Within r2SCAN meta-GGA, the (010) surface of InGa4As5 (space group Cm) (8.1 Å film) is found to have a surface formation energy of 0.65 J m⁻².

Within MACE-MPA-0 (machine-learned potential), the (100) surface plane of IrB (iridium monoboride) (space group Cmcm) (t_film = 8.1 Å) is found to have a surface formation energy of 2.22 J m⁻².

Within r2SCAN meta-GGA, SnNi2O4 (space group Fd-3m) is found to have a magnetization M of 0.57 Bohr magnetons per atom.

Within HSE06 hybrid DFT, strontium on the lanthanum site (SrLa) in Bi5HfLa3 (space group P63/mcm) (sublattice concentration 1/12) is found to have an energy of substitution of 0.73 eV.

Within mBEEF, sulfur on the oxygen site (SO) (site 2 of 3) in Sr2SnO4 (strontium orthostannate) (space group P42/ncm) (sublattice concentration 1/16) (remark: doubtful: it includes the strain energy of another functional's geometry) is found to have an energy of substitution of 3.90 eV.

B2 AlGd was studied in r2SCAN meta-GGA, where its V/N equals 23.9 A^3/atom.

Within MACE-MPA-0 (machine-learned potential), phosphorus on the nitrogen site (PN) in Ir2LaB2N (space group I4/mmm) (sublattice concentration 1/5) is found to have an energy of substitution of 2.17 eV.

Within HSE12, the (100) surface plane of Cu2Au3Pd3 (space group Immm) (t_film = 5.9 Å) (remark: doubtful: it includes the strain energy of another functional's geometry) is found to have a surface formation energy of 1.38 J m⁻².

Within DFT (PBEsol), a neutral missing yttrium atom (VY) (site 1 of 3) in ordered YIn0.2Al0.8 (space group P4/mmm) (relative to the pure elements, supercell of 40 atoms) is found to have a formation energy of 1.88 eV.

Within r2SCAN meta-GGA, Y8GeAs3Te4 (space group R-3m) is found to have a near-Fermi-level density of states (DOS, window half-width ≈ 0.4 eV) of 0.326 states/eV per atom.

Within EAM (force field), TaWMo2 (space group Immm) is found to have a lowest zone-center optical phonon frequency (negative if imaginary) of 136.9 cm⁻¹.

Within SCAN, RuCaB (space group P4/nmm) is found to have a near-Fermi-level density of states (DOS, window half-width ≈ 0.4 eV) of 0.534 states/eV per atom.

Within DFT (PBEsol), Rh3Ga2Al2 (space group R-3m) (remark: without LO-TO splitting) is found to have a highest phonon wavenumber at q = 0 (without LO–TO splitting) of 338 cm⁻¹.

Within rev-vdW-DF2, Au4AgCu3O8 (space group Pm) is found to have a ΔEf of -0.28 eV per atom.

Within r²SCAN+SOC, the (10-10) surface of AuIn (space group P63/mmc) (14.9 Å film) is found to have a work function Φ of 3.98 eV.

In2Te5 (space group C2/m) was studied in DFT-LDA, where its effective mass of electrons equals 0.31 m_0.